Compound & Space group & System & Functional & Remark & Result \\
\hline
LuInC3N6 & R3, rhombohedral & - & r2SCAN+SOC & - & hole effective mass (harmonic mean over directions) 1.472 mₑ; formation energy referenced to the R32 phases of Lu$_2$C$_3$N$_6$ and In$_2$C$_3$N$_6$ 0.497 meV atom⁻¹ \\
cubic Ta$_3$CrRu$_4$ & Im$\bar{3}$m, cubic & in the V$_3$CrRu$_4$ lattice & PBEsol+DMFT & - & largest local d moment surviving at long times in the paramagnet 3.181 μ_B; maximum instantaneous local moment of a d shell 3.490 μ_B \\
trigonal Zn$_6$S$_3$Se$_2$Te & P3m1, trigonal & - & HSEsol+SOC & - & average volume per atom 21.7 A^3/atom \\
La4SnGe3 & Cm & - & r2SCAN & without LO-TO splitting & highest optical phonon frequency at Γ 167 cm^-1 \\
H2HgF4 & C2/m & at 1.5 GPa & rVV10 & doubtful: two programs disagree under rVV10; without LO-TO splitting & highest optical phonon frequency at Γ 2454 cm^-1 \\
cubic Co$_3$Ni & Pm$\bar{3}$m, cubic & - & r2SCAN+SOC & - & density of states within about 0.2 eV of the Fermi energy 0.770 states/eV per atom; highest spin moment of any atom 1.932 μ_B; largest orbital moment magnitude on any atom 0.072 μ_B \\
orthorhombic Sb$_4$O$_4$TeS & Cmmm, orthorhombic & - & PBEsol & - & lowest Γ-point phonon frequency excluding acoustic modes (imaginary reported as negative) -92.67 cm^-1 \\
rhombohedral CsScS$_2$ & R$\bar{3}$m, rhombohedral & - & PBEsol & without LO-TO splitting & highest optical phonon frequency at Γ 319 cm^-1 \\